We ran PBEsol on Sc2PbHfO6 (space group R3) and found that its elastic modulus C33 is 200.0 GPa, its elastic modulus C44 is 57.68 GPa, its ν (Hill average) is 0.318, its polycrystalline longitudinal sound velocity is 5.640 km s⁻¹, its polycrystalline transverse sound velocity is 2.911 km s⁻¹ and its θD from the mean sound velocity is 414.4 K.
We ran PBEsol on Mg2AuGaSe4 (space group I-42m) (remark: without LO-TO splitting) and found that its highest optical phonon frequency at Γ is 281 1/cm.